Sr24Nb15SbO64 in R3m
functional: r2SCAN
calculated density: 4.73 g/cm3
E_compound − E_competing phases: 68 meV atom⁻¹
cohesive energy Ec: 6.20 eV/atom

ScWOs in Cmcm, #63
functional: r²SCAN+rVV10
calculated density: 13.46 g/cm3
E_compound − E_competing phases: 31 meV atom⁻¹
cohesive energy Ec: 7.33 eV/atom
density of states at the Fermi level: 0.77 per eV per atom

BaPt₃Si in P4mm, #99
functional: r2SCAN
calculated density: 12.63 g/cm3
E_compound − E_competing phases: 21 meV atom⁻¹
cohesive energy Ec: 5.65 eV/atom
density of states at the Fermi level: 0.19 per eV per atom

Ge₄Se₉ in Pca2₁, #29
functional: r²SCAN+rVV10
calculated density: 4.38 g/cm3
E_compound − E_competing phases: 6 meV atom⁻¹
cohesive energy Ec: 3.39 eV/atom

KCePd6Se8 in Pm-3
functional: r2SCAN
calculated density: 6.89 g/cm3
E_compound − E_competing phases: 33 meV atom⁻¹
cohesive energy Ec: 3.88 eV/atom
density of states at the Fermi level: 0.39 per eV per atom

MgPd₆Pb in P4/mmm, #123
functional: r2SCAN
calculated density: 11.24 g/cm3
E_compound − E_competing phases: 12 meV atom⁻¹
cohesive energy Ec: 4.02 eV/atom
density of states at the Fermi level: 0.67 per eV per atom

YIr2Si2 in I4/mmm
functional: PBEsol
calculated density: 10.89 g/cm3
E_compound − E_competing phases: -86 meV atom⁻¹
density of states at the Fermi level: 0.39 per eV per atom

Cs₂MnF₄ in I4/mmm, #139
functional: r²SCAN+U
calculated density: 4.76 g/cm3
E_compound − E_competing phases: -14 meV atom⁻¹

Hf3SnO8 in P-1
functional: r²SCAN+rVV10
calculated density: 9.39 g/cm3
E_compound − E_competing phases: 40 meV atom⁻¹
cohesive energy Ec: 7.21 eV/atom

Ca₂Hf₇O₁₆ in R3̄, #148
functional: r2SCAN
calculated density: 8.67 g/cm3
E_compound − E_competing phases: 4 meV atom⁻¹
cohesive energy Ec: 7.53 eV/atom
measured: density 8.346 g/cm³ (powder)

BaV₃O₈ in P2₁/m, #11
functional: r²SCAN+U
calculated density: 4.29 g/cm3
E_compound − E_competing phases: -16 meV atom⁻¹

Ba₃Pb₂(BO₃)₃Br in C222₁, #20
functional: r2SCAN
calculated density: 5.90 g/cm3
E_compound − E_competing phases: -12 meV atom⁻¹
cohesive energy Ec: 5.75 eV/atom

Hf₂Ni₂Hg in Cmmm, #65
functional: r2SCAN
calculated density: 13.31 g/cm3
E_compound − E_competing phases: 25 meV atom⁻¹
cohesive energy Ec: 4.93 eV/atom
density of states at the Fermi level: 0.59 per eV per atom

ordered HgTe₀.₇₅S₀.₂₅ in P4̄3m, #215
functional: r²SCAN+rVV10
calculated density: 7.82 g/cm3
E_compound − E_competing phases: 33 meV atom⁻¹
cohesive energy Ec: 1.84 eV/atom
density of states at the Fermi level: 0.01 per eV per atom

SrCo2O4 in P21/m
functional: r2SCAN
calculated density: 5.81 g/cm3
E_compound − E_competing phases: 49 meV atom⁻¹
cohesive energy Ec: 5.07 eV/atom

PbFe2O(PO4)2 in Pmc21
functional: r²SCAN+U
calculated density: 4.87 g/cm3
E_compound − E_competing phases: 19 meV atom⁻¹

Sc₃GaN in Pm3̄m, #221
functional: r²SCAN+rVV10
calculated density: 4.38 g/cm3
E_compound − E_competing phases: -82 meV atom⁻¹
cohesive energy Ec: 5.42 eV/atom
density of states at the Fermi level: 0.43 per eV per atom

Zr₃NbC₂N₂ in R3̄m, #166
functional: r2SCAN
calculated density: 7.19 g/cm3
E_compound − E_competing phases: 7 meV atom⁻¹
cohesive energy Ec: 7.44 eV/atom
density of states at the Fermi level: 0.30 per eV per atom

PdTe2 in P-3m1
functional: r²SCAN+rVV10
calculated density: 8.16 g/cm3
E_compound − E_competing phases: -53 meV atom⁻¹
cohesive energy Ec: 3.47 eV/atom
density of states at the Fermi level: 0.47 per eV per atom
measured: density 8.29 g/cm³ (CdI2 type, polycrystal)

BaMgO₂ in P3₁21, #152
functional: r2SCAN
calculated density: 4.74 g/cm3
E_compound − E_competing phases: 55 meV atom⁻¹
cohesive energy Ec: 5.17 eV/atom

TaNb2Mo2 in I4/mmm
functional: r2SCAN
calculated density: 10.97 g/cm3
E_compound − E_competing phases: -6 meV atom⁻¹
cohesive energy Ec: 6.56 eV/atom
density of states at the Fermi level: 0.68 per eV per atom

ordered Hf₀.₂Zr₀.₈C in I4/mmm, #139
functional: r2SCAN
calculated density: 7.73 g/cm3
E_compound − E_competing phases: 3 meV atom⁻¹
cohesive energy Ec: 7.74 eV/atom
density of states at the Fermi level: 0.12 per eV per atom

LiHoSe₂ in R3̄m, #166
functional: r²SCAN+rVV10
calculated density: 6.10 g/cm3
E_compound − E_competing phases: -64 meV atom⁻¹

Sr3In11 in Immm
functional: r²SCAN+rVV10
calculated density: 6.50 g/cm3
E_compound − E_competing phases: 3 meV atom⁻¹
cohesive energy Ec: 2.92 eV/atom
density of states at the Fermi level: 0.35 per eV per atom